Calculated properties

Formula; Space group; System; Theory; Remark; Result
Si(110) with a monolayer of H (one on each outermost Si atom); -; "etch step (*Si)(*SiH)Si(OH)2 + HF(g) → (*Si)SiF(OH)2 + *SiH2 (HF breaking the Si-Si chain bond; once the site has reacted with 1 H2O), 1.25 nm² cell"; rev-vdW-DF2//r2SCAN+rVV10; r2SCAN+rVV10 missed its lab check on barriers; "activation barrier (from the adsorbed state) 1.57 eV; transition-state energy (relative to the separated reactants) 1.04 eV; reverse barrier 1.52 eV"
CuAu-I GaAlAs₂; -; Ni(Al), an ordered alloy; DFT (r2SCAN); -; "unpaired electrons (charge 0) 3; unpaired electrons (charge -1) 2; unpaired electrons (charge -2) 1; local moment on the Ni atom (charge 0, in its PAW sphere) 1.27 μB; local moment on the Ni atom (charge -1, in its PAW sphere) 1.16 μB; local moment on the Ni atom (charge -2, in its PAW sphere) 0.73 μB"
amorphous indium gallium zinc oxide with an atomic ratio of In:Ga:Zn = 2:1:3; -; "O atom (bonded to 1 In, 1 Ga and 2 Zn; to 1 In and 2 Zn without the defect; 3.51 Å from the defect) at an O vacancy holding two H (charge +2; as one H on metal and a hydroxyl; the missing O was bonded to 1 Ga and 3 Zn; nearest metals Zn at 1.9 Å, Zn at 2.0 Å, Zn at 2.3 Å, Ga at 3.1 Å and Zn at 3.4 Å)"; DFT (r2SCAN); "such values missed their lab check; a learned potential made the glass"; "quadrupole coupling C_Q of ¹⁷O -2.08 MHz; field-gradient asymmetry η 0.63"
wurtzite aluminum nitride; -; Hᵢ-Zn(Al) associate, charge -1, spin 1/2, about Cs symmetry, nucleus: N with 3 Al at 1.84 to 1.88 Å, 1 Zn at 2.04 Å and 1 H at 2.07 Å, 2.07 Å from the atom with the most spin, mean of 2 alike; r2SCAN on HSE06 geometries; this charge is never the stable one; net spin on the atom (in its Voronoi cell) 0.084 electrons
IrO(chd)* → Ir(chd)* + O* step on the (211) facet of Ir; -; chd: 1,3-cyclohexadiene; harmonic transition-state theory on RPBE//rev-vdW-DF2; "an adsorbate's ring lies on the surface, and has nearly left its metal; the saddle has no imaginary mode on a rigid slab"; "log10 of the forward rate constant in s⁻¹ (200 °C) 8.7; log10 of the forward rate constant in s⁻¹ (300 °C) 9.4; log10 of the forward rate constant in s⁻¹ (400 °C) 9.9"
W (tungsten); Im-3m, No. 229; Ag randomly substituted for W, 3.0 per 100 lattice sites; DFT-PBEsol; -; "typical distance from Ag to the nearest Ag 5.35 Å; typical distance from Ag to the nearest W 2.76 Å; typical distance from W to the nearest W 2.70 Å"
amorphous indium gallium zinc oxide with an atomic ratio of In:Ga:Zn = 1:3:6; -; "O atom (bonded to 2 In and 2 Zn; 2.72 Å from the defect) (the lower in shift of 2 such) at an O vacancy holding two H (charge 0; as two H on metals; the missing O was bonded to 3 In and 1 Zn; nearest metals Zn at 2.3 Å, In at 2.3 Å, In at 2.4 Å, In at 2.5 Å and In at 3.0 Å)"; DFT (r2SCAN); "not checked against measurements; a learned potential made the glass; with the core hole its sign may differ"; "initial-state O 1s binding-energy shift (relative to its element's mean in the defect-free film) -0.38 eV; initial-state O 1s binding-energy shift (relative to the same atom without the defect) 0.15 eV"
aqueous equilibrium [As(C₃H₂O₄)(OH)₄]⁻ ⇌ [AsO₂(C₃H₂O₄)(OH)]²⁻ + H₂O + H⁺; -; ligand, in any protonation state: malonate; r2SCAN-D4/SMD//B3LYP-D4 with no outer waters and a literature proton hydration energy; "the same calculation in ωB97M-V/SMD missed its lab check; the method's mean absolute error on like measurements is 4.0 log units"; pKa at 25 °C 7.8
theta-Al2O3; C2/m; N on O's site, on the O site with 3 Al neighbours at a mean 1.83 Å, net spin 0 μB at charge +3 and 1 μB at charge +2; hybrid DFT (HSE06); "it has rearranged away from the named sites; the same atoms are lower as another defect; a lower electronic state was found; such energies were too low in their lab check"; "vertical emission energy if radiative (electron capture at charge +3) 0.95 eV; vertical photoionization energy (hole release from charge +3) 5.62 eV"
zinc-blende SiGe; F-43m; Ni on Si's site, an ordered alloy, charge -2, spin 1, about C3v symmetry, nucleus: Ge with 4 Si at 2.40 to 2.41 Å, 6.05 Å from the atom with the most spin, mean of 6 alike; DD-PBE0 on HSE06 geometries; -; net spin on the atom (in its Voronoi cell) 0.023 electrons
vapor-phase conversion of Hf(CH₃)₃I and Al(CH₃)₃ into Hf(CH₃)₄ and Al(CH₃)₂I by exchange of ligands; -; -; collision-limit rate theory on r2SCAN-D4//ωB97X-D3(BJ); "not checked against measurements; no saddle was found, and the real rate may be far lower"; "log10 of an upper bound on the rate constant in cm³ molecule⁻¹ s⁻¹ (100 °C, high-pressure limit) -14.9; log10 of an upper bound on the rate constant in cm³ molecule⁻¹ s⁻¹ (200 °C, high-pressure limit) -13.6; log10 of an upper bound on the rate constant in cm³ molecule⁻¹ s⁻¹ (300 °C, high-pressure limit) -12.8; log10 of an upper bound on the rate constant in cm³ molecule⁻¹ s⁻¹ (400 °C, high-pressure limit) -12.2"
OsAl; Pm-3m, No. 221; Heᵢ, under 1 bar of He, if no compound forms; RPBE on rescaled r2SCAN geometries; not checked against measurements; "log10 of the solubility in He atoms per host atom (100 °C) -74.0; log10 of the solubility in He atoms per host atom (400 °C) -43.7; log10 of the solubility in He atoms per host atom (800 °C) -29.6"